First-principles data

1. Fmmm Cs2P3(001) on P42/mnm SnO2(100): r2SCAN+rVV10 work of separation 0.545 J/m², shortest distance across 2.92 Å, interface dipole -4.55 eV